Computed values

With DFT-PBEsol, we obtain for Ga substituting for Co (next to 9 Co and 3 Pd) in MnFe2Co4Pd2 [P3m1] (25% Ga) a unit-cell parameter a of 2.660 Å, a c of 18.00 Å, an average nearest-neighbor distance at the 12-coordinate dopant site of 2.610 Å and a lattice volume change on a per-atom basis of 5.354 %.
With DFT-PBEsol, we obtain for neutral antisite Cu on the Al sublattice in cubic AlCuPdRh [F-43m, no. 216] (32-atom simulation cell) an average DOS within approximately ±0.4 eV of the Fermi level of 0.552 states/eV per atom.
With DFT-PBEsol, we obtain for the (110) face of monoclinic Al5Ga4Zn [P2/m, no. 10] (8.1 Å slab) a surface energy γ of 0.82 J/m2.
With HISS, we obtain for monoclinic CaOCl [C2/m, no. 12] a computed Eg of 6.25 eV.
With DFT-r2SCAN, we obtain for a neutral Ni vacancy in tetragonal Al4CuNiCo2 [P4/mmm, no. 123] (32-atom simulation cell) a mean outward relaxation of the nearest neighbours around the defect of -0.073 Å and a largest displacement magnitude among host-lattice atoms of 0.077 Å.
With DFT-r2SCAN, we obtain for a neutral Pd vacancy (site 2 of 5) in tetragonal CuPd14Mn [P4/mmm, no. 123] (32-atom simulation cell) a mean outward relaxation of the nearest neighbours around the defect of -0.038 Å and a largest displacement magnitude among host-lattice atoms of 0.044 Å.
Calculations on a Hf substitutional on Ti (8-fold site) in orthorhombic Co5MoTi6 [Immm, no. 71] (sublattice concentration 1/12) with DFT-PBEsol yield a unit-cell parameter a of 4.209 Å, a unit cell dimension b of 5.995 Å, a c of 12.64 Å, an average nearest-neighbor distance at the 8-coordinate dopant site of 2.634 Å and a lattice volume change on a per-atom basis of 1.630 %.
Calculations on the (110) face of tetragonal CoRu4Ta2Ti3 [P4mm, no. 99] (8.6 Å slab) with PET-OMat-S (machine-learned potential) yield a surface energy γ of 2.17 J/m2.
Calculations on the (010) face of monoclinic LiSeAsS [Cm, no. 8] (7.9 Å slab) with TASK yield a conduction band minimum below the vacuum level of 4.19 eV.
Calculations on Sc4S5Se [C2/m] with DFT-PBEsol yield an enthalpy of formation of -1.86 eV per atom.
Calculations on the (110) face of tetragonal InPt2Sc [P4/mmm, no. 123] (7.3 Å slab) with PET-MAD-S 1.6 (machine-learned potential) yield a surface energy γ of 1.03 J/m2.
With DFT-HSE06, we obtain for orthorhombic WMoSi2Ge2 [Cmmm, no. 65] a computed Eg of 0.00 eV.
Calculations on neutral antisite Ag on the Cr sublattice in orthorhombic TiCrAgS4 [I2_12_12_1, no. 24] (supercell size: 28 atoms, reference: pure elements) with DFT-PBEsol yield a ΔEf of 2.35 eV.
Calculations on Be substituting for Ga in beta-GaSe [P63/mmc] (1 in 16) with HSE06+D3(BJ) (remark: doubtful: it includes the strain energy of another functional's geometry) yield an energy of substitution of 1.01 eV.
Calculations on an Ag substitutional on Ni (site 1 of 2) in orthorhombic Al4Ni3Co [Pmmm, no. 47] (8.33% Ag substitution) with DFT-r2SCAN yield an average DOS within approximately ±0.4 eV of the Fermi level of 0.424 states/eV per atom, a spin polarization P close to the Fermi level of -14.29 %, a total spin moment per cell of 3.723 μB and a maximum spin magnetic moment on a single atom of 0.944 μB.
With DFT-HSE06, we obtain for a neutral Si-on-Cu antisite in Cu2HgSiS2Se2 [C2] (32-atom cell) a computed widest band gap in the vicinity of the Fermi level of 1.109 eV and a computed ε(lowest unoccupied) − ε(highest occupied) of 0.000 eV.